First-principles data

compound  symmetry  method  modulus of elasticity in shear [GPa]  Young's modulus [GPa]
Bi$_2$AsS$_2$  #12  r2SCAN+rVV10  23  57